DFT results

Task: estimate the r2SCAN+rVV10 result for orthorhombic Ra(OH)2·H2O [Pmc21, No. 26].
Answer: formation energy -1.61 eV/atom

Q: What does DFT-r2SCAN give for tetragonal Cl2 F1 K1 Mg1 [P4/mmm, No. 123]?
A: The formation energy is -2.67 eV/atom.

Task: estimate the DFT-r2SCAN result for tetragonal Ag1 Ba1 O2 [P4/mmm, No. 123].
Answer: formation energy -1.62 eV/atom

Task: estimate the DFT-r2SCAN result for ErCo(CN)6 [P63/mmc].
Answer: formation energy -0.14 eV/atom